{"formula": "ordered YCo2Si0.5Ge0.5", "sg": "Amm2", "case": "ferromagnetic (010) planes stacked antiferromagnetically", "xc": "DFT-PBEsol", "net magnetic moment μ [μ_B/atom]": 0.0}
{"formula": "titanium", "sg": "Fd-3m", "xc": "r2SCAN+SOC", "net magnetic moment μ [μ_B/atom]": 1.2}
{"formula": "PuNi3", "sg": "Pm-3m", "xc": "r2SCAN-L", "remark": "doubtful", "net magnetic moment μ [μ_B/atom]": 1.1}
{"formula": "FeNi2Al4", "sg": "I4/mmm", "xc": "DFT-PBEsol", "net magnetic moment μ [μ_B/atom]": 0.1}
{"formula": "Mn6FeInO2", "sg": "Fm-3m", "xc": "DFT-r2SCAN", "net magnetic moment μ [μ_B/atom]": 2.5}
{"formula": "Ni2CoCuIn2", "sg": "P3m1", "case": "constrained to the Ni2AgCuIn2 lattice", "xc": "DFT-PBEsol", "net magnetic moment μ [μ_B/atom]": 0.2}
{"formula": "Cs2InCrBr6", "sg": "Fm-3m", "xc": "r2SCAN+SOC", "remark": "not the ground state", "net magnetic moment μ [μ_B/atom]": 0.3}
{"formula": "BaNiC2O6", "sg": "R-3m", "xc": "DFT-r2SCAN", "remark": "not the ground state", "net magnetic moment μ [μ_B/atom]": 0.2}
{"formula": "UCo6Ge6", "sg": "P6/mmm", "xc": "DFT-HSE06", "net magnetic moment μ [μ_B/atom]": 0.3}
{"formula": "Nb2Co7", "sg": "C2/m", "case": "(100) plane strained biaxially by +1.6%", "xc": "DFT-PBEsol", "net magnetic moment μ [μ_B/atom]": 0.7}
{"formula": "TiMnCo6", "sg": "P4/mmm", "case": "+0.5% biaxial strain in the (001) plane", "xc": "DFT-r2SCAN", "remark": "doubtful", "net magnetic moment μ [μ_B/atom]": 1.5}
{"formula": "Fe3Au8", "sg": "C2/m", "case": "ferromagnetic (010) planes stacked antiferromagnetically", "xc": "r2SCAN+rVV10", "net magnetic moment μ [μ_B/atom]": 0.0}
{"formula": "MgPbMn2Te4", "sg": "R3m", "case": "constrained to the MgHgMn2Te4 lattice", "xc": "HSE12s", "net magnetic moment μ [μ_B/atom]": 1.2}
{"formula": "CrCo", "sg": "Pm-3m", "xc": "r2SCAN-L", "remark": "doubtful", "net magnetic moment μ [μ_B/atom]": 1.5}
{"formula": "VCd3", "sg": "Pm-3m", "xc": "SCAN", "remark": "not the ground state", "net magnetic moment μ [μ_B/atom]": 0.8}
{"formula": "Ru2Co4Ni", "sg": "R3m", "xc": "DFT-r2SCAN", "net magnetic moment μ [μ_B/atom]": 1.3}
{"formula": "ilmenite-type manganese metagermanate", "xc": "DFT-PBEsol", "net magnetic moment μ [μ_B/atom]": 0.0}
{"formula": "Li2MnCl4", "sg": "I-4", "xc": "DFT-HSE06", "net magnetic moment μ [μ_B/atom]": 0.7}
{"formula": "BaGd2S3", "sg": "C2/m", "xc": "DFT-HSE06", "net magnetic moment μ [μ_B/atom]": 0.0}
{"formula": "Pu4LuCo3", "sg": "I4/mcm", "xc": "PBEsol+SOC", "net magnetic moment μ [μ_B/atom]": 2.2}
{"formula": "Mn3Cu", "sg": "Pmmn", "case": "-2.25% strain along [001], no Poisson relaxation", "xc": "DFT-PBEsol", "remark": "doubtful", "net magnetic moment μ [μ_B/atom]": 0.1}
{"formula": "diiron silicide", "sg": "P-3m1", "xc": "HSE12", "net magnetic moment μ [μ_B/atom]": 1.6}
{"formula": "MnFe6Ge", "sg": "P-6m2", "case": "+1.2% uniaxial strain along [11-20]", "xc": "DFT-HSE06", "net magnetic moment μ [μ_B/atom]": 2.6}
{"formula": "CrSn2", "sg": "P6222", "case": "-1.5% biaxial strain in the (0001) plane", "xc": "optB88-vdW", "net magnetic moment μ [μ_B/atom]": 0.8}
{"formula": "Mn2RhSe4", "sg": "C2/m", "case": "spins up-up-down", "xc": "AM05", "net magnetic moment μ [μ_B/atom]": 0.3}
{"formula": "LaRu2FeO6", "sg": "R3", "case": "(0001) plane strained biaxially by +2.4%", "xc": "DFT-HSE06", "net magnetic moment μ [μ_B/atom]": 0.7}
{"formula": "NdIrAs", "sg": "I41md", "case": "constrained to the NdIrP lattice", "xc": "DFT-HSE06", "net magnetic moment μ [μ_B/atom]": 1.1}
{"formula": "B1 neptunium monosulfide", "case": "(001) plane strained biaxially by +2.4%", "xc": "DFT-HSE06", "remark": "doubtful: the cells may be in different spin or electronic states, so their differences needn't come from the stated change", "net magnetic moment μ [μ_B/atom]": 2.1}
{"formula": "Ti4CoCu8Al3", "sg": "P4/mmm", "case": "(001) plane strained biaxially by +0.8%", "xc": "DFT-r2SCAN", "net magnetic moment μ [μ_B/atom]": 0.3}
{"formula": "rubidium hexafluorouranate(IV)", "sg": "P-62m", "xc": "DFT-r2SCAN", "net magnetic moment μ [μ_B/atom]": 0.2}
{"formula": "D019 Mn3Ge", "case": "uniaxial [0001] strain of +1.5%", "xc": "MS-PBEl", "net magnetic moment μ [μ_B/atom]": 2.5, "observed": "unstrained Mn3Ge (D0_22, I4/mmm): saturation moment per atom 0.23 μB (298 K, composition Mn3.4Ge)"}
{"formula": "L12 TiCo3", "xc": "v2-sregTM", "net magnetic moment μ [μ_B/atom]": 0.7}